Calculated properties

| formula | symmetry | system | theory | median phonon mean free path for heat conduction [nm] | thermal-conductivity-weighted median phonon group velocity [km/s] | κ-weighted median phonon relaxation time [ps] |
|---|---|---|---|---|---|---|
| indium tin oxide (In₄Sn₃O₁₂) | P1 | at 300 kelvin | r2SCAN | 34 | 3.2 | 11 |
| magnesium chromium nitride (Mg₃CrN₄) | Pmn2₁ | at 600 kelvin | r2SCAN | 39 | 4.2 | 7.9 |
| sodium barium silver oxide (NaBa₂AgO₄) | P4/mmm | at 600 kelvin | r2SCAN | 6.6 | 2.5 | 2.9 |
| CaGe(BO₃)₂ | R-3 | at 600 kelvin | r2SCAN | 19 | 4.1 | 3.9 |
| CrVO4-type titanium(III) phosphate | Cmcm | at 300 kelvin | r2SCAN+U | 42 | 4.0 | 9.8 |
| beta-zirconium nitride chloride | - | at 300 kelvin | r2SCAN+rVV10 | 42 | 3.4 | 11 |
| rhodium tin telluride (RhSnTe) | P2₁/c | at 300 kelvin | r2SCAN | 78 | 2.2 | 31 |
| strontium rhodium ruthenium oxide (SrRhRuO₆) | P312 | at 600 kelvin | r2SCAN | 6.3 | 2.6 | 2.9 |
| tantalum aluminum carbide (Ta₃Al₂C) | P4₁32 | at 600 kelvin | r2SCAN | 47 | 3.1 | 15 |
| In₂Se₂S | C2/m | at 600 kelvin | r2SCAN+rVV10 | 15 | 1.7 | 7.4 |
| AlB2-type NbB2 | P6/mmm | at 300 K | r2SCAN | 160 | 3.8 | 37 |
| 3R-molybdenum diselenide | - | at 300 kelvin | r2SCAN+rVV10 | 120 | 3.0 | 31 |
| sodium iridium oxide (Na₄IrO₄) | I4/m | at 300 kelvin | r2SCAN | 18 | 2.3 | 7.6 |
| tin oxide (Sn₅O₆) | P2₁/c | at 300 kelvin | r2SCAN+rVV10 | 44 | 1.9 | 20 |
| strontium calcium phosphide (SrCa₂P₂) | P-3m1 | at 300 kelvin | r2SCAN+rVV10 | 39 | 3.1 | 11 |
| copper iron aluminum oxide (Cu₂FeAlO₄) | P-3m1 | at 600 kelvin | r2SCAN+U | 33 | 4.0 | 7.9 |